At the r2SCAN+SOC level, VW2CN2 (P-6m2) shows a computed band gap of 0.00 eV.
At the r²SCAN level, the Zr4TiZn(101) surface (P4/mmm, No. 123) (9.0 Å slab) shows a surface energy of 1.90 J/m2.
According to r2SCAN+rVV10, the Fe4Pt2Pd3(100) surface (C2/m, No. 12) (8.0 Å slab) has a net magnetic moment of 1.66 μB/atom.
According to MVS, Ba5Ca (Amm2) has a computed band gap of 0.00 eV.